{"compound": "single Ru adatom on monolayer WSe2 under 1.5% of biaxial tension", "method": "HSE06//r2SCAN+rVV10", "remark": "the same calculation in r2SCAN+rVV10 missed its lab check on barriers", "E_a for hopping along the fast-diffusion direction [eV]": 0.847}
{"compound": "free-standing Hf0.5Zr0.5O2 slab (parent phase: antipolar orthorhombic Pbca, orientation: (100), cation layers: 6)", "system": "indexed with a = 10.0 Å, b = 5.2 Å, c = 5.1 Å, alternating Hf/Zr layers, coverage of 2 NH3 per 27 Å² surface cell on each side", "method": "r2SCAN+rVV10", "remark": "not checked against measurements", "average Bader charge per cation in cation layer 1 from each surface, both sides averaged [e]": 2.61, "average Bader charge per cation in cation layer 2 from each surface, both sides averaged [e]": 2.66, "average Bader charge per cation in cation layer 3 from each surface, both sides averaged [e]": 2.67}